First-principles data

| Crystal | Space group | Method | Result |
|---|---|---|---|
| crystal of silicon grown at 1100 °C with indium impurities at a density of 10^15.3 cm⁻³ | - | HSE (25% exact exchange in Si, 33% in Ge) | acceptor level measured from the valence-band edge 0.131 eV |
| C in Al17Ga29B2N48 at −1.5% strain | - | HSE (32% exact exchange) | ΔE vs. unstrained binaries 105 meV per cation |
| thorium(IV) silicate (ThSiO4) | I4_1/amd | DD-r²SCANH with spin-orbit coupling | DD-r2SCANH minimum direct gap minus fundamental gap 0.12 eV |
| ZrTi2B6 (zirconium titanium boride) | P6/mmm | r²SCAN | calculated density 5.07 g/cc; energy relative to competing phases 39 meV atom⁻¹; E_coh 6.86 eV per atom; density of states at the Fermi level 0.11 per eV per atom |